Simulation summary

WC run on FeRh4AuGa2 (P4/mmm) finished: density of states within about 0.4 eV of the Fermi level = 0.758 states/eV per atom, spin polarisation near the Fermi level = 3.64 %, largest spin moment on one atom = 3.180 μB
PBEsol run on ZrTi3V2Si6 (Pm), neutral N at an interstitial site (N_i), 24-site supercell finished: density of states within about 0.4 eV of the Fermi level = 0.632 states/eV per atom
MS0 run on A15 V3Sb, Bi on the Sb site (Bi_Sb), substituted fraction x = 1/8 finished: density of states within about 0.4 eV of the Fermi level = 0.606 states/eV per atom
PBEsol run on MnP-type PdSi (Pnma), Ti on the Pd site (Ti_Pd), substituted fraction x = 1/16 finished: density of states within about 0.4 eV of the Fermi level = 0.337 states/eV per atom
r²SCAN+rVV10 run on LaNi8P2 (C2/m), neutral Ni monovacancy (V_Ni) (next to 9 Ni and 1 P), 33-site supercell finished: density of states within about 0.4 eV of the Fermi level = 0.712 states/eV per atom
optPBE-vdW run on Cu6InSi (Pmm2), neutral antisite Cu on the Si sublattice (Cu_Si), 32-site supercell finished: density of states within about 0.4 eV of the Fermi level = 0.294 states/eV per atom
PBEsol run on Zr3Fe4In (C2/m) finished: density of states within about 0.4 eV of the Fermi level = 1.025 states/eV per atom
PBEsol run on MgAg2Sn (P4/mmm) finished: density of states within about 0.4 eV of the Fermi level = 0.294 states/eV per atom
r²SCAN run on Ta2MoMn (P4/mmm), Nb on the Ta site (Nb_Ta), substituted fraction x = 1/16 finished: density of states within about 0.4 eV of the Fermi level = 0.598 states/eV per atom
SCAN run on Mg6AuBi2 (P-62m) finished: density of states within about 0.4 eV of the Fermi level = 0.253 states/eV per atom
MS2 run on rock-salt HfB finished: density of states within about 0.4 eV of the Fermi level = 0.581 states/eV per atom
PBEsol run on Sc5HfN6 (C2/m) finished: density of states within about 0.4 eV of the Fermi level = 0.123 states/eV per atom
HSE06 run on Cu3AsS4 (I-42m), I on the S site (I_S), substituted fraction x = 1/16 finished: density of states within about 0.4 eV of the Fermi level = 0.085 states/eV per atom
PBEsol run on Mo7RuN8 (P3m1) finished: density of states within about 0.4 eV of the Fermi level = 0.391 states/eV per atom
HSE06 run on Ag6ZnGa5 (C2/m), neutral Ga-on-Ag antisite (site 2 of 2), 36-atom cell finished: density of states within about 0.4 eV of the Fermi level = 0.280 states/eV per atom
r²SCAN run on Ti2Nb3Ge3 (P63/mcm), Hf on the Ti site (Hf_Ti), substituted fraction x = 1/8 finished: density of states within about 0.4 eV of the Fermi level = 0.835 states/eV per atom
PBEsol run on Co21B6Ge2 (Fm-3m), Pt on the Co site (Pt_Co) (next to 12 Co), substituted fraction x = 1/21 finished: density of states within about 0.4 eV of the Fermi level = 1.133 states/eV per atom, spin polarisation near the Fermi level = -29.82 %, net spin moment of the cell = 16.14 μB, largest spin moment on one atom = 1.086 μB
HSE06 run on CaPdGa2Ge (I4mm), neutral antisite Ca on the Pd sublattice (Ca_Pd), 25-site supercell finished: density of states within about 0.4 eV of the Fermi level = 0.235 states/eV per atom
MS-PBEl run on D022 TaPd3 (I4/mmm), Ir substituting for Ta, 1 in 9 finished: density of states within about 0.4 eV of the Fermi level = 0.448 states/eV per atom
vdW-DF3-opt1 run on RbO8 (P4/mmm), neutral Rb monovacancy (V_Rb), 36-site supercell finished: density of states within about 0.4 eV of the Fermi level = 0.366 states/eV per atom
PBEsol run on MgScCu4 (F-43m) finished: density of states within about 0.4 eV of the Fermi level = 0.509 states/eV per atom
HSE06 run on Y4AlS3 (Cmmm) finished: density of states within about 0.4 eV of the Fermi level = 0.295 states/eV per atom
HSE06 run on HfTi2N (Cmmm) finished: density of states within about 0.4 eV of the Fermi level = 0.329 states/eV per atom
optB88-vdW run on Mo3Co2N (P4132), neutral Mo monovacancy (V_Mo), 24-site supercell finished: density of states within about 0.4 eV of the Fermi level = 1.057 states/eV per atom, spin polarisation near the Fermi level = -26.94 %, net spin moment of the cell = 7.81 μB, largest spin moment on one atom = 1.108 μB